Computed values

PBEsol on HSE06 geometries run on theta-Al2O3, defect pair of F on the O site and F on the O site (F_O–F_O), charge -1, spin 1/2, on the O site with 3 Al at a mean 1.83 Å and the O site with 3 Al at a mean 1.79 Å, about C1 symmetry, nucleus: Al with 3 O at 1.79 to 1.85 Å and 1 Al at 2.46 Å, 2.46 Å from the atom with the most spin (remark: the isotropic part lacks core polarization) finished: ²⁷Al isotropic hyperfine coupling constant = 274 MHz, b(²⁷Al) = (A∥ − A_iso)/2 = 17.9 MHz
DD-PBE0 on HSE06 geometries run on w-AlN, Mo on the Al site (Mo_Al), charge -1, spin 2, about C1 symmetry, nucleus: Al with 4 N at 1.86 to 1.91 Å, 3.13 Å from the atom with the most spin (remark: the isotropic part lacks core polarization) finished: ²⁷Al isotropic hyperfine coupling constant = 5.85 MHz, b(²⁷Al) = (A∥ − A_iso)/2 = 0.45 MHz